First-principles data

When a (210)-oriented MgCu2-type erbium dialuminide surface is calculated with r²SCAN, the surface energy γ is 1.55 J m-2. We ran r²SCAN on a (001)-oriented Au₅Cu₇ surface (P4/mmm) and found that its surface energy γ is 1.37 J m-2. We ran r²SCAN on a (100)-oriented CaPt₇S₈O₃₂ surface (P1̄) (remark: may be polar) and found that its surface energy γ is 0.65 J m-2. We ran r²SCAN on a (001)-oriented AlNi₆Ge surface (P4/mmm) and found that its surface energy γ is 2.23 J m-2. We ran r²SCAN on a (001)-oriented Pd₃MnGe₂ surface (Pnma) and found that its surface energy γ is 1.35 J m-2. We ran LDA on a (101)-oriented In₃Fe surface (P4₂/mnm) (no spin) (remark: may be polar) and found that its surface energy γ is 1.21 J m-2. We ran r²SCAN on the (0001) surface of CdPdAs4O12 (P-31m) (remark: may be polar) and found that its surface energy γ is 1.63 J m-2. We ran r²SCAN on the (331) surface of Fe2VSi (Fm-3m) and found that its surface energy γ is 2.63 J m-2.